First-principles data

compound & symmetry & theory & remark & mixing enthalpy with respect to P-6m2 Y4P2S3 and P-6m2 Y4As2S3 [meV atom⁻¹] \\
\hline
Y4AsPS3 & P-6m2, hexagonal & DFT-HSE06 & doubtful: it includes the strain energy of another functional's geometry & 8.932 \\